First-principles data

When the aqueous [V(H2PO4)(OH)(H2O)4]⁺ ion (octahedral, triplet, ligand bound by 1 phosphoryl O, protonated at phosphoryl O ×2; ligand, in any protonation state: phosphate) is calculated with B3LYP-D4/C-PCM with 12 explicit outer waters, the average bond distance between V and the phosphoryl O of the ligand is 1.974 Å, the mean bond length ⟨V–OH⟩ is 1.891 Å, the mean V–O(H2O) bond length is 2.090 Å, the number of solute–H···OH₂ hydrogen bonds to the outer waters is 10 and the number of solute–outer water hydrogen bonds with the solute as acceptor is 6.